Simulation summary

Calculations on Pd8SnSb2 in Cm with DFT (r2SCAN) yield a Sn-site V_zz of 3.83 ×10²¹ V/m², a η of the EFG at Sn of 0.86, a Sb-site V_zz of -8.03 ×10²¹ V/m², a η of the EFG at Sb of 0.82, a magnitude of the Sb quadrupole coupling constant of 105 MHz and a highest ν_NQR(Sb) of 28.7 MHz. Calculations on Ba3ZrRu2O9 in P6_3/mmc with DFT (r2SCAN) yield a Zr-site V_zz of 1.36 ×10²¹ V/m², a η of the EFG at Zr of 0.00, a magnitude of the Zr quadrupole coupling constant of 5.78 MHz, a highest ν_NQR(Zr) of 1.73 MHz, a Ru-site V_zz of 10.6 ×10²¹ V/m² and a η of the EFG at Ru of 0.00. With DFT (r2SCAN), we obtain for YRh3B2 in P6/mmm an Y-site V_zz of 9.67 ×10²¹ V/m², a η of the EFG at Y of 0.00, a Rh-site V_zz of 6.50 ×10²¹ V/m², a η of the EFG at Rh of 0.72, a B-site V_zz of -0.41 ×10²¹ V/m² and a η of the EFG at B of 0.00. Calculations on NH4Zn(NH3)PO4 in P21/c with r²SCAN+rVV10 yield a Zn-site V_zz of 2.05 ×10²¹ V/m², a η of the EFG at Zn of 0.60, a magnitude of the Zn quadrupole coupling constant of 6.04 MHz, a highest ν_NQR(Zn) of 1.71 MHz, a P-site V_zz of 0.61 ×10²¹ V/m² and a η of the EFG at P of 0.78. With DFT (r2SCAN), we obtain for Na3CeMn2Se6 in C2/m a Mn-site V_zz of 0.04 ×10²¹ V/m², a η of the EFG at Mn of 0.68, a magnitude of the Mn quadrupole coupling constant of 0.337 MHz and a highest ν_NQR(Mn) of 0.094 MHz. Calculations on Ta10Nb in C2/m with DFT (r2SCAN) yield a Nb-site V_zz of 0.85 ×10²¹ V/m², a η of the EFG at Nb of 0.24, a magnitude of the Nb quadrupole coupling constant of 6.57 MHz and a highest ν_NQR(Nb) of 1.09 MHz. Calculations on ordered MnHf0.5Ti0.5O3 in R3 with r²SCAN+U yield a Hf-site V_zz of 6.78 ×10²¹ V/m², a η of the EFG at Hf of 0.00, a magnitude of the Hf quadrupole coupling constant of 552 MHz, a highest ν_NQR(Hf) of 118 MHz, a Ti-site V_zz of 1.28 ×10²¹ V/m² and a η of the EFG at Ti of 0.00. Calculations on MnPdRhO6 in P-31c with DFT (r2SCAN) yield a Mn-site V_zz of 0.30 ×10²¹ V/m², a η of the EFG at Mn of 0.00, a magnitude of the Mn quadrupole coupling constant of 2.36 MHz, a highest ν_NQR(Mn) of 0.709 MHz, a Rh-site V_zz of 11.9 ×10²¹ V/m² and a η of the EFG at Rh of 0.00.